First-principles data

Q: What does TASK give for a vacancy on the Si site near the interface of HfO2/SiO2 on Si0.75Ge0.25(001) pseudomorphic to Si (site 7.3 Å inside Si0.75Ge0.25 from interface 1, where the upper (001) face of Si0.75Ge0.25 meets SiO2, with 2 Ge and 2 Si nearest neighbours) (remark: one site in one model; shallow levels aren't counted)?
A: The stable defect charge at EF − EV = 0, with EV that of Si0.75Ge0.25 is 0.00 e and the lowest-energy charge state with the Fermi level at the Si0.75Ge0.25 CBM is -2 e.